{"compound": "orthorhombic SrSnS2", "space_group": "Pmc2_1", "method": "HSE", "remark": "doubtful: it includes the strain energy of another functional's geometry", "E − E(Amm2) [meV per atom]": -24.52}
{"compound": "rhombohedral HgSnSeTe", "space_group": "R3m", "method": "rVV10", "remark": "doubtful", "E − E(Amm2) [meV per atom]": -83.16}
{"compound": "tetragonal Sn2STe", "space_group": "P4/mmm", "method": "PET-OMat-S (machine-learned potential)", "remark": "doubtful: it includes the strain energy of another functional's geometry", "E − E(Amm2) [meV per atom]": 18.69}
{"compound": "tetragonal WIr2Co", "space_group": "I4/mmm", "method": "SCAN", "remark": "doubtful: it includes the strain energy of another functional's geometry", "E − E(Amm2) [meV per atom]": 6.12}
{"compound": "tetragonal BaTiO3", "space_group": "P4mm", "method": "r²SCAN", "E − E(Amm2) [meV per atom]": 1.57}
{"compound": "tetragonal TaCoNi2", "space_group": "I4/mmm", "method": "RPA@r2SCAN", "E − E(Amm2) [meV per atom]": 29.38}